Calculated properties

| formula | symmetry | case | functional | binding energy (BE) of one additional H atom [eV] | ΔV on adding one H atom [Å3] | total magnetic moment of the cell with one extra H atom relative to the pristine cell [μB] |
|---|---|---|---|---|---|---|
| LaGa2 | P6/mmm | interstitial H | DFT (r2SCAN) | 0.41 | -0.7 | 0.00 |